Simulation summary

Compound & Space group & Functional & Remark & net magnetic moment μ [μ_B/atom] \\
\hline
Li$_4$Ni$_3$Mn$_3$O$_{12}$ & P$\bar{1}$, No. 2 & r²SCAN+U & the magnetic order is undecided & 0.4 \\
TbSeI & Pmmn, No. 59 & rev-vdW-DF2 & 4f moments left out & 0.0 \\
SrFe$_2$O(PO$_4$)$_2$ & Pnma, No. 62 & r²SCAN+U & - & 0.0 \\
Mg7Cd8BeTe8Se8 & P1 & HSEsol & - & 0.0 \\
LiZnCl$_3$ & Cmc2$_1$, No. 36 & HSE06+D3 & - & 0.0 \\
SrMn3(PO4)3 & Imma & r²SCAN+U & - & 0.0 \\
BiSb & R3m & r²SCAN+D4 & - & 0.0 \\
Ti2NiAl3 & P63/mmc & DFT (r2SCAN) & - & 0.4 \\